Calculated properties

| crystal | space group | system | method | result |
|---|---|---|---|---|
| Zr4RhGe | I422 | (100) slab, 6.5 Å thick film | SevenNet-0 (machine-learned potential) | surface energy per unit area 1.93 J m⁻² |
| Ti6CoCu | I4/mmm | (100) surface, 8.4 Å film | HSE06 | average DOS within approximately ±0.2 eV of the Fermi level 0.724 states/eV per atom |
| KVCl6 | F-43m | - | LDA | calculated widest DOS gap near the Fermi level EF 0.653 eV; calculated energy separation between the highest filled and lowest empty states 0.653 eV |
| SrAgP | P6_3/mmc | - | TASK | calculated widest DOS gap near the Fermi level EF 1.061 eV; calculated energy separation between the highest filled and lowest empty states 1.061 eV |